Calculated properties

When an O atom (bonded to 3 In; 3.85 Å from the defect) at interstitial H (charge +1; as a hydroxyl; nearest metals In at 2.8 Å, Zn at 2.9 Å, In at 3.0 Å, Zn at 3.0 Å and In at 3.1 Å) in low-density amorphous structure of InGaZnO4 at 5.24 grams per cubic centimetre is calculated with HSE06 on r²SCAN geometries (remark: such values missed their lab check; a learned potential made the glass; includes a lasting rearrangement of the glass), the quadrupole coupling C_Q of ¹⁷O is 6.55 MHz.
When an O atom (bonded to 2 In and 1 Ga; 2.34 Å from the defect) at interstitial H (charge -1; as H on metal; nearest metals Ga at 1.6 Å, Ga at 2.1 Å, Ga at 3.1 Å, In at 3.2 Å and In at 3.2 Å) in amorphous multicomponent oxide with In, Ga and Zn cations in a mole ratio of 3:1:1 is calculated with r²SCAN (remark: such values missed their lab check; a learned potential made the glass; usually not the lowest form at this charge), the quadrupole coupling C_Q of ¹⁷O is 5.78 MHz and the field-gradient asymmetry η is 0.50.
When an O atom (bonded to 2 Ga and 1 Zn at 1.84 to 1.93 Å) in amorphous multicomponent oxide with In, Ga and Zn cations in a mole ratio of 1:3:2 (pristine structure from quench run 7) is calculated with LAK on r²SCAN geometries (remark: such values missed their lab check; a learned potential made the glass), the quadrupole coupling C_Q of ¹⁷O is 5.06 MHz.
We ran HSE06 on r²SCAN geometries on an O atom (bonded to 3 Ga; 3.47 Å from the defect) at interstitial H (charge -1; as H on metal; nearest metals Ga at 1.6 Å, Ga at 2.6 Å, Ga at 3.1 Å, Ga at 3.2 Å and Ga at 3.3 Å) in amorphous indium gallium oxide with an atomic In:Ga ratio of 1:5 (remark: such values missed their lab check; a learned potential made the glass; usually not the lowest form at this charge) and found that its quadrupole coupling C_Q of ¹⁷O is -4.59 MHz.
We ran r²SCAN on an O atom (bonded to 1 In, 1 Ga and 2 Zn at 2.06 to 2.14 Å) in amorphous multicomponent oxide with In, Ga and Zn cations in a mole ratio of 1:1:2 (pristine structure from quench run 3) (remark: such values missed their lab check; a learned potential made the glass) and found that its quadrupole coupling C_Q of ¹⁷O is 1.68 MHz and its field-gradient asymmetry η is 0.65.
When an O atom (bonded to 1 In and 2 Ga; 2.49 Å from the defect) at interstitial H (charge -1; as a hydroxyl; nearest metals Zn at 2.3 Å, Ga at 2.4 Å, Zn at 2.9 Å, In at 2.9 Å and Ga at 3.0 Å) in amorphous In-Ga-Zn oxide (In:Ga:Zn = 1:2:1) is calculated with LAK on r²SCAN geometries (remark: such values missed their lab check; a learned potential made the glass; metals trap two of the electrons, and in HSE06 such forms are almost never as stable as charge +1; includes a lasting rearrangement of the glass), the quadrupole coupling C_Q of ¹⁷O is 2.93 MHz.
When an O atom (neighbours Ga at 1.85 Å (which has 4 O), Ga at 1.89 Å (4 O), Ga at 2.05 Å (5 O); 3.57 Å from the defect) at an O vacancy (charge 0; the missing O was bonded to 2 Ga; nearest metals Ga at 1.3 Å, Ga at 1.6 Å, Ga at 3.0 Å, Ga at 3.5 Å and Ga at 3.7 Å) in amorphous Ga2O3 is calculated with HSE06 on r²SCAN geometries (remark: such values missed their lab check; a learned potential made the glass; includes a lasting rearrangement of the glass), the quadrupole coupling C_Q of ¹⁷O is 5.66 MHz and the field-gradient asymmetry η is 0.65.
We ran HSE06 on r²SCAN geometries on an O atom (bonded to 3 In and 1 Zn at 2.06 to 2.48 Å) in amorphous multicomponent oxide with In, Ga and Zn cations in a mole ratio of 4:1:1 (pristine structure from quench run 4) (remark: such values missed their lab check; a learned potential made the glass) and found that its quadrupole coupling C_Q of ¹⁷O is 4.33 MHz.
When an O atom (bonded to 2 In and 1 Ga at 1.84 to 2.17 Å) in amorphous indium gallium oxide with an atomic In:Ga ratio of 3:1 (pristine structure from quench run 1) is calculated with LAK on r²SCAN geometries (remark: such values missed their lab check; a learned potential made the glass), the quadrupole coupling C_Q of ¹⁷O is 4.58 MHz.
When an O atom (bonded to 1 In and 2 Zn; 3.81 Å from the defect) at interstitial H (charge -1; as a hydroxyl; nearest metals Ga at 2.4 Å, In at 2.6 Å, In at 2.7 Å, In at 3.2 Å and In at 3.2 Å) in amorphous multicomponent oxide with In, Ga and Zn cations in a mole ratio of 2:2:1 is calculated with LAK on r²SCAN geometries (remark: such values missed their lab check; a learned potential made the glass; metals trap two of the electrons, and in HSE06 such forms are almost never as stable as charge +1; includes a lasting rearrangement of the glass), the quadrupole coupling C_Q of ¹⁷O is 3.80 MHz.
We ran LAK on r²SCAN geometries on an O atom (bonded to 1 In and 3 Zn; 3.80 Å from the defect) at an O vacancy holding two H (charge 0; as two H on metals; the missing O was bonded to 3 In; nearest metals In at 2.0 Å, In at 2.3 Å, In at 2.8 Å, Zn at 3.5 Å and Zn at 3.6 Å) in amorphous indium zinc oxide with an atomic In:Zn ratio of 1:5 (remark: such values missed their lab check; a learned potential made the glass) and found that its quadrupole coupling C_Q of ¹⁷O is -2.11 MHz.
When an O atom (bonded to 3 Ga; 3.22 Å from the defect) at an O vacancy holding two H (charge +2; as one H on metal and a hydroxyl; the missing O was bonded to 4 Ga; nearest metals Ga at 1.8 Å, Ga at 2.0 Å, Ga at 2.2 Å, Ga at 2.2 Å and Ga at 3.3 Å) in amorphous In-Ga oxide (In:Ga = 1:2) is calculated with LAK on r²SCAN geometries (remark: such values missed their lab check; a learned potential made the glass), the quadrupole coupling C_Q of ¹⁷O is 4.64 MHz.